Calculations on antifluorite Na₂S (No. 225) with DFT-r2SCAN yield a highest polar longitudinal optical phonon frequency of 296 cm-1.